crystal & symmetry & case & theory & volume [Å³/atom] \\
\hline
CuAu-ordered In$_{0.5}$Ga$_{0.5}$Sb & - & -0.8% uniaxial strain along [100] & PET-OMat-S (machine-learned potential) & 33.1 \\
MnRuCo2Pt2Ni2 & P4/mmm & -2.4% biaxial strain in the (001) plane & DFT-r2SCAN & 12.6 \\